We ran r2SCAN+rVV10 on a free-standing (001) slab of polar orthorhombic (Pca21) ZrO2 with 3 cation layers (polar axis c, bare) (remark: not checked against measurements; it may have no barrier to the lower form; only metastable) and found that its cation sublattice layer spacing L1–L2 (L1 at the positive face of the polarization P) is 2.455 Å and its cation sublattice layer spacing L2–L3 (L1 at the positive face of the polarization P) is 2.526 Å.